compound	system	theory	remark	result
wz-AlN:B,Y with 12.5% B and 12.5% Y as percentages of all cation sites	stress-free, Al₃₆B₆Y₆N₄₈ SQS supercell, one configuration	HSE06 on r²SCAN+rVV10 geometries	this method missed its lab check	theoretical E_gap (counting any defect levels) 3.8 eV
amorphous InGaZnO₄ cooled from the melt at 3 K/ps	In atom (neighbours O at 2.07, 2.08, 2.14, 2.21, 2.38 and 2.38 Å; nearest metal Zn at 3.07 Å; 2.69 Å from the defect) at interstitial H (charge +1; as a hydroxyl; nearest metals Ga at 2.5 Å, Ga at 2.5 Å, In at 2.7 Å, In at 2.7 Å and In at 3.0 Å)	r²SCAN ΔSCF	not checked against measurements; a learned potential made the glass; without the cell's charged background, about 0.2 eV higher per unit of positive charge	XPS chemical shift ΔE_b of the In 3d level relative to its mean in the defect-free film 0.24 eV